Y2Sc3Al3N8 in Pmm2, #25 | PET-OMat-S (machine-learned potential) | energy of formation: -1.45 eV/atom
SrCd2PSb in P3m1, #156, neutral antimony antisite on the cadmium site (Sb_Cd) (4-fold site), 30-atom simulation cell | BLYP | density of states within about 0.4 eV of the Fermi level: 0.131 states/eV per atom
Mg2VBr6 in P-31m, #162 | GGA-PBEsol | largest spin moment on one atom: 2.585 μB
monoclinic ZrO2 in P21/c, (001) surface, 7.8 Å film | GGA-PBEsol | mean distance to the nearest neighbour: 1.994 Å | distance between the film's outermost nuclei: 7.194 Å | shortest distance between two atoms: 1.968 Å
Ga6Te3Se2S, sheet | GGA-PBE | mean distance to the nearest neighbour: 2.520 Å | height between the outermost atoms: 4.963 Å | lattice constant a: 6.845 Å | mean distance from Se to its 3 nearest neighbours: 2.558 Å | mean distance from S to its 3 nearest neighbours: 2.435 Å
NbWTi2O8 in Pm, #6, neutral vacancy on the oxygen sublattice (V_O) (site 3 of 8), 24-atom simulation cell | r²SCAN | density of states within about 0.4 eV of the Fermi level: 0.361 states/eV per atom
GaAlAsSb in P3m1, #156, tin substituting for aluminum (Sn_Al), on 1 of 9 sublattice sites | SevenNet-l3i5 (machine-learned potential) | substitution energy: 0.72 eV
germanium monoselenide, thallium substituting for germanium (Tl_Ge) in a sheet, x_Tl = 5.56% | GGA-PBE | computed widest gap near the Fermi level: 0.791 eV | computed gap between filled and empty levels: 0.000 eV